First-principles data

Q: What does PBEsol+D3(BJ) give for an atomically thin sheet of In2SeS [P63mc] (1 monolayer)?
A: The theoretical lowest direct band-gap energy E_dir is 1.743 eV.

Task: estimate the PBE0@PBE result for Mg substituting for Zn in ZnSiN2 [P3m1] (1 in 9).
Answer: theoretical largest energy gap near the Fermi level 2.863 eV and theoretical E_LUMO − E_HOMO 2.863 eV

Task: estimate the PBEsol+D3(BJ) result for the neutral sulfur self-interstitial in In2Ga2S3Se [P3m1] (32-atom supercell).
Answer: theoretical largest energy gap near the Fermi level 0.758 eV and theoretical E_LUMO − E_HOMO 0.758 eV

Q: What does DFT-PBE give for the (010) face of Ni2GeSi [P21/m] (6.8 Å slab) (remark: doubtful: it includes the strain energy of another functional's geometry)?
A: The surface energy γ is 1.60 J/m^2.

Task: estimate the DFT-r2SCAN result for the (10-10) face of hcp Zr (5.5 Å slab).
Answer: vacuum work function 4.40 eV
In experiments on Zr (P63/mmc), the work function is 4.12 eV (thermionic emission).

Task: estimate the DFT-r2SCAN result for a (11-20) film of KYF4 (about 8 Å thick (on the ordered crystal's own axes), with Cs for the outermost K).
Answer: theoretical energy band gap 7.19 eV

Q: What does DFT (LDA) give for the (11-20) face of CdSiAs2 [R3m] (6.2 Å slab)?
A: The average DOS within approximately ±0.2 eV of the Fermi level is 0.598 states/eV per atom.

Task: estimate the DFT-r2SCAN result for the (111) face of C [Fd-3m] (H-terminated 16.4 Å slab).
Answer: theoretical energy band gap 3.06 eV
In the lab, C (diamond, Fd-3m) shows a band gap of 5.47 eV (undoped).

Task: estimate the PET-OMAD-S (machine-learned potential) result for the (100) face of α-CdSO4 (13.0 Å slab).
Answer: surface energy γ 0.39 J/m^2

Q: What does DFT-PBEsol give for a gallium substitutional on silicon (site 4 of 6) in Sn2Ge3Si3 [P1] (sublattice concentration 1/12)?
A: The cell parameter a is 4.094 Å, the b-axis lattice constant is 7.117 Å, the c lattice constant is 13.62 Å, the average distance from the dopant site to its 4 nearest neighbors is 2.466 Å and the relative change in volume per atom is 0.229 %.

Task: estimate the PET-OMat-S (machine-learned potential) result for the (11-20) face of Ga2Al3As4Sb [R3m] (8.2 Å slab).
Answer: surface energy γ 0.58 J/m^2

Q: What does DFT-PBEsol give for Sb2InP3 [P-6m2]?
A: The average volume per atom is 25.8 Å^3/atom.

Q: What does r2SCAN+rVV10 give for an atomically thin sheet of SnSSe [P3m1] (2-layer stack)?
A: The conduction band minimum below the vacuum level is 5.21 eV.

Q: What does WC give for the (10-11) surface of Ga2Se3 [R-3c] (8.0 Å film)?
A: The conduction band minimum below the vacuum level is 5.05 eV.

Task: estimate the optB88-vdW result for a sulfur substitutional on carbon (site 4 of 4) in TaMo2C3 [P-6m2] (with 4.17% sulfur).
Answer: average DOS within approximately ±0.4 eV of the Fermi level 0.368 states/eV per atom

Task: estimate the DFT-PBEsol result for a neutral interstitial oxygen atom in Rb2MoAgCl6 [Fm-3m] (pure-element reservoirs, 30-atom supercell) (remark: doubtful).
Answer: defect formation enthalpy ΔHf 2.56 eV

Q: What does DFT-HSE06 give for a neutral hafnium-site vacancy in SnHfO4 [Cmmm] (24-atom supercell)?
A: The theoretical largest energy gap near the Fermi level is 2.884 eV, the theoretical E_LUMO − E_HOMO is 0.168 eV, the net μ_spin per cell is 3.999 μ_B and the max. atomic spin moment ms is 0.737 μ_B.

Q: What does DFT (LDA) give for the (111) surface of NiSi2 [Fm-3m] (18.7 Å film)?
A: The average DOS within approximately ±0.2 eV of the Fermi level is 0.308 states/eV per atom.

Q: What does DFT-PBEsol give for the (10-10) face of MgGdGa [P-62m] (6.3 Å slab)?
A: The magnetization M is 2.53 μ_B/atom.

Task: estimate the PW91 result for the (111) face of cubic CeO2 (9.3 Å slab).
Answer: theoretical energy band gap 1.97 eV
In the lab, bulk CeO2 (cubic, Fm-3m) shows a band gap of 3.2 eV.

Task: estimate the DFT-r2SCAN result for the (110) face of zinc-blende CdSe (11.0 Å slab) (remark: doubtful: it includes the strain energy of another functional's geometry).
Answer: surface energy γ 0.36 J/m^2

Q: What does DFT-PBEsol give for the (010) face of TaNbW2Mo2 [Amm2] (9.0 Å slab)?
A: The surface energy γ is 3.07 J/m^2.

Q: What does DFT-PBE give for a neutral Sn vacancy in a sheet of SnO (36-atom cell, O-rich)?
A: The defect formation enthalpy ΔHf is 0.58 eV.

Task: estimate the DFT-PBEsol result for the (100) surface of NiCo2Si6 [Immm] (3.8 Å film).
Answer: average DOS within approximately ±0.2 eV of the Fermi level 0.532 states/eV per atom